Calculated properties

Compound; Symmetry; Method; Remark; Magnetization M [μ_B/atom]
lithium zinc germanate; Pc; r²SCAN; -; 0.00
RbY2SbS5; Fmmm; r2SCAN+rVV10; -; 0.00
CuHCl2F; Pnma; r²SCAN; the magnetic order is undecided; 0.20
LiLa2NbO6; P21/c; r²SCAN; -; 0.00
SrZnNF; P4/nmm; r2SCAN+rVV10; -; 0.00
K2NaCu3P2; R3m; HSEsol; -; 0.00
Cs2AgF; R-3m; r²SCAN; -; 0.00
K2Co(CO3)2; C2/m; GGA-PBEsol; -; 0.00
Y7Rh3; P63mc; GGA-PBE; -; 0.00
Mn5Si3-type Y5Si3; -; r²SCAN; -; 0.00
Rh2As; Fm-3m; r²SCAN; -; 0.00
cadmium metagermanate ilmenite; -; r2SCANh; -; 0.00
PbCl2-type barium bromide chloride; -; r2SCAN0; -; 0.00
ReRuRh; Cmcm; r²SCAN; -; 0.00
CdAuI3; R3; GGA-PBE; -; 0.00
MgRhGa2; Fm-3m; GGA-PBE; -; 0.00
Na2CuSb; F-43m; HSE; -; 0.00
YCo3Ni2; P6/mmm; GGA-PBE; -; 0.82
magnesium selenate; Cmcm; GGA-PBE; -; 0.00
MgZnMn3Ti3O12; R3; r²SCAN; the magnetic order is undecided; 0.15
K2GeO2F2; I4/mmm; r²SCAN; -; 0.00
CsNd2Te6; I4/mmm; r2SCAN+rVV10; 4f moments left out; 0.00
LuCoGa5; P4/mmm; r²SCAN; -; 0.00
Li2NiFeO4; I-4m2; r²SCAN; -; 0.00
rubidium telluride; P-3m1; r2SCAN+rVV10; -; 0.00
Fe2SeI4; C2; r²SCAN; -; 0.00
RbBiO2; R-3m; r2SCAN+rVV10; -; 0.00
Rb2MgSb4O12; P-31m; r2SCAN+rVV10; -; 0.00
Hf2Os2Ir4B; P4/mmm; r²SCAN; -; 0.00
Ba2AuAs; Fm-3m; GGA-PBE; -; 0.00
LuAl(BO3)2; R-3; GGA-PBE; -; 0.00
Tl2PbF4; I4/mmm; GGA-PBE; -; 0.00